Calculated properties

With r2SCAN+SOC, we obtain for Zr2PdAu3 in P4mm a ΔE_f of -0.76 eV/atom.
Calculations on tetragonal Cs4Sr4P2BiAs in I4mm, #107 with PET-OMat-S (machine-learned potential) yield a ΔE_f of -0.73 eV/atom.
Calculations on Au2GeS3 in Cc with PBEsol+D3(BJ) (remark: doubtful: it includes the strain energy of another functional's geometry) yield a ΔE_f of -0.10 eV/atom.
With WC, we obtain for monoclinic Zr2TaC2 in C2/c, #15 (remark: doubtful: it includes the strain energy of another functional's geometry) a ΔE_f of -0.78 eV/atom.
Calculations on trigonal Bi3SbTe4I4 in P3m1, #156 with rVV10 yield a ΔE_f of -0.50 eV/atom.
Calculations on trigonal AcCuTeO6 in P312, #149 with DFT (PBEsol) yield a ΔE_f of -1.66 eV/atom.
With DFT (PBEsol), we obtain for trigonal KRuF6 in P312, #149 a ΔE_f of -2.13 eV/atom.
Calculations on tetragonal Na2O in P42/mnm, #136 with N12 yield a ΔE_f of -1.07 eV/atom. As measured, Na2O (Fm-3m) has a formation enthalpy of -414.22 kJ/mol (298.15 K).